Simulation summary

Crystal, Symmetry, Case, Functional, Remark, Softest optical mode frequency at q = 0 (negative if unstable) [cm⁻¹]
V2MoCu intermetallic, "P4/mmm, tetragonal", -, MACE-MPA-0 (machine-learned potential), -, 136.6
Pd2Ni, I4/mmm, +3% uniaxial strain along [001], SevenNet-l3i5 (machine-learned potential), doubtful: it relaxed to a cell whose proportions differ from the given one's by over 8%, 118.6
InB3SbAs3, Pm, -, hybrid DFT (HSE06), -, 34.92
titanium hafnium aluminum carbide (TiHf4AlC2), "P-6m2, hexagonal", -, MACE-MPA-0 (machine-learned potential), -, 42.64